Crystal  Space group  System  Method  Remark  Result  experimental value
Ti2Hf2O  No. 164  -  DFT-PBEsol  -  single-crystal elastic constant C33 236.1 GPa; single-crystal elastic constant C44 76.50 GPa; Poisson's ratio (Hill) 0.318; longitudinal sound speed in the polycrystalline material 4.752 km/s; shear sound speed (polycrystalline) 2.455 km/s; elastic Debye temperature θD 324.2 K  -
ordered Zn0.75Cd0.25S0.25Se0.75  No. 160  -  MS1  doubtful  density of states within about 0.2 eV of the Fermi energy 0.249 states/eV per atom  -
Zr2HfS2Se4  P3m1  -  TASK  -  directional harmonic mean hole mass ⟨1/mh*⟩⁻¹ 0.332 m_e  -
Si  No. 11  -  DFT-HSE06  -  computed electronic band gap 0.81 eV  Si (phase not stated): band gap = 1.12 eV (indirect, intrinsic)
Sn2CdPbTe4  No. 12  -  WC  doubtful: it includes the strain energy of another functional's geometry  formation energy per atom -0.28 eV atom⁻¹  -
Al2ZnSc3  No. 123  ε_biax = +3% in the (110) plane, all other strains zero  DFT-r2SCAN  -  computed electronic band gap 0.00 eV  -
AlAuS2  No. 166  -  DD-r²SCANH  -  computed electronic band gap 2.67 eV  -
AlTi2N MAX phase  -  -  MACE-MPA-0 (machine-learned potential)  -  mean atomic volume 13.2 Å³ per atom  -